Calculated properties

* bare Si0.5Ge0.5(100), with buckled dimers (p(2×2)), surface Si atom (bonded to Si and 2 Ge, and to P of the adsorbate; 0.7 Å below the adsorbate-free surface's top heavy atom) beside intact adsorbed PH3, coverage 0.82 per nm²: r²SCAN on r²SCAN+rVV10 geometries (remark: one random arrangement of the alloy) ground-state Bader charge of Si 0.29 e, Si Bader charge (core-hole state, incl. hole charge) -0.52 e